Calculated properties

NiGa15Bi8P8 (C2); r2SCAN+rVV10; formation energy: -0.17 eV/atom